Simulation summary

With HSE06 hybrid DFT, we obtain for neutral hydrogen in an interstitial position (H_i) in Cs2AgCl3 [No. 62] (48 atoms per supercell, pure elements as reference) a formation energy of 1.7 eV.
With PET-MAD-S 1.6 (machine-learned potential), we obtain for a neutral vanadium vacancy (Vac_V) (site 2 of 3) in TiV3C2P2 [No. 156] (32 atoms per supercell, pure elements as reference) a formation energy of 3.9 eV.
With SevenNet-0 (machine-learned potential), we obtain for a neutral Si-on-Ge antisite in Nb2Ni2GeSi [P4mm] (24-atom cell, from the pure elements) a formation energy of -0.7 eV.
Calculations on neutral nitrogen in an interstitial position (N_i) in TiMoSi [No. 62] (24 atoms per supercell, pure elements as reference) with r2SCAN meta-GGA yield a formation energy of -0.1 eV.
With r²SCAN+rVV10, we obtain for a neutral Ni-on-Ru antisite (next to 1 Ni, 5 Ru and 7 Ta) in Ta5Ru6Ni [Immm] (24-atom cell, from the pure elements) a formation energy of 0.6 eV.
With rVV10, we obtain for a neutral Se-on-Sn antisite (site 3 of 3) in ZrSn3S5Se3 [P3m1] (36-atom cell, from the pure elements) a formation energy of 1.6 eV.
Calculations on a neutral sulfur vacancy (VS) (site 2 of 3) in ordered PbSn2S1.5Se1.5 [No. 156] (36 atoms per supercell, pure elements as reference) with GGA-PBEsol yield a formation energy of 2.1 eV.
Calculations on a neutral Al interstitial in Ga6Al2NP7 [Cm] (48-atom cell, from the pure elements) with DFT-LDA (remark: doubtful: it includes the strain energy of another functional's geometry) yield a formation energy of 3.1 eV.
With r2SCAN meta-GGA, we obtain for a neutral N interstitial in NiCuAl [I4mm] (27-atom cell, from the pure elements) a formation energy of 1.1 eV.
Calculations on a neutral gallium antisite on the indium site (GaIn) (site 2 of 3) in ordered In0.75Ga0.25As [No. 156] (32 atoms per supercell, pure elements as reference) with r2SCAN meta-GGA yield a formation energy of 0.0 eV.
With r2SCAN meta-GGA, we obtain for a neutral sulfur vacancy (VS) (site 2 of 2) in ordered Mg0.5Hg0.5S [No. 26] (32 atoms per supercell, pure elements as reference) a formation energy of 2.4 eV.
With r2SCAN meta-GGA, we obtain for a neutral Al vacancy in InAl2As3 [Cmc21] (36-atom cell, from the pure elements) a formation energy of 4.5 eV.
Calculations on a neutral selenium vacancy (VSe) (next to 1 Cd and 3 Zn) in ordered Cd0.125Hg0.125Zn0.75Se [No. 111] (32 atoms per supercell, pure elements as reference) with HSE06 hybrid DFT (remark: doubtful: it includes the strain energy of another functional's geometry) yield a formation energy of 3.3 eV.
With r²SCAN+D3(BJ), we obtain for a neutral carbon self-interstitial (C_i) in CuN3C3H4Cl [No. 2] (24 atoms per supercell, pure elements as reference) a formation energy of 3.4 eV.
With SCAN+rVV10, we obtain for a neutral S vacancy (site 1 of 4) in TiMo3S4Se4 [P3m1] (36-atom cell, from the pure elements) (remark: doubtful: it includes the strain energy of another functional's geometry) a formation energy of 3.5 eV.
Calculations on a neutral indium vacancy (VIn) (next to 4 P) in In3Al2NP4 [No. 8] (30 atoms per supercell, pure elements as reference) with PET-OMat-S (machine-learned potential) yield a formation energy of 3.6 eV.
Calculations on a neutral S vacancy (site 3 of 3) in HgZn3S3Te [R3m] (32-atom cell, from the pure elements) with r2SCAN meta-GGA (remark: doubtful) yield a formation energy of 4.2 eV.
With PET-MAD-S 1.6 (machine-learned potential), we obtain for a neutral molybdenum antisite on the tungsten site (MoW) (next to 7 Mo and 1 W) in ordered W0.1875Mo0.8125 [No. 38] (Mo-rich environment, 32 atoms per supercell) a formation energy of 0.0 eV.
Calculations on a neutral Na vacancy in Na2BaSiSe4 [I-42m] (32-atom cell, from the pure elements) with r2SCAN meta-GGA yield a formation energy of 3.1 eV.
Calculations on a neutral Pt vacancy (site 2 of 3) in Sc2Pt8As [P4/mmm] (33-atom cell, from the pure elements) with HSE06 hybrid DFT (remark: doubtful: it includes the strain energy of another functional's geometry) yield a formation energy of 2.2 eV.
With HSE06 hybrid DFT, we obtain for a neutral ruthenium antisite on the vanadium site (Ru_V) (site 1 of 2) in V2Ru3Ir3 [No. 6] (32 atoms per supercell, pure elements as reference) (remark: doubtful: it includes the strain energy of another functional's geometry) a formation energy of 0.8 eV.
With HSE06 hybrid DFT, we obtain for a neutral Si vacancy (site 6 of 6) in Si3GeSn2 [P3m1] (36-atom cell, from the pure elements) (remark: doubtful: it includes the strain energy of another functional's geometry) a formation energy of 1.8 eV.
With r²SCAN+D3(BJ)-ATM, we obtain for a neutral arsenic vacancy (VAs) (site 1 of 4) in In6AlAs4Sb3 [No. 160] (42 atoms per supercell, pure elements as reference) (remark: doubtful: it includes the strain energy of another functional's geometry) a formation energy of 2.7 eV.
Calculations on a neutral hafnium antisite on the copper site (HfCu) (13-fold site) in ordered Hf0.5Ti1.5Cu [No. 99] (24 atoms per supercell, pure elements as reference) with PET-OMat-S (machine-learned potential) yield a formation energy of 1.8 eV.